DFT results

At the r2SCAN+rVV10 level, Pca2₁ ZrO2 with 3.12% Al on cation sites and 1.56% H on anion sites (zero stress, single Zr31AlO63H SQS, homogeneous polarization switching via Pbcm, O ions crossing the cation planes) (remark: not checked against measurements) shows a transition-state energy for polarization switching, relative to the initial polar state of 129.4 meV per formula unit, an energy of the polarization-reversed state with respect to the starting state, for a fixed dopant arrangement of 17.0 meV per formula unit and a spontaneous polarization Ps (half the switched charge along c) of 69.6 μC/cm².